Simulation summary

Compound & System & Functional & Remark & κ$_L$ (300 K, isotopically pure) [W/m·K] \\
\hline
wurtzite AlN & averaged over crystallographic directions & PBEsol (partly with r²SCAN force constants) + Boltzmann transport (3- and 4-phonon scattering) & only informally compared with measurements & 313 \\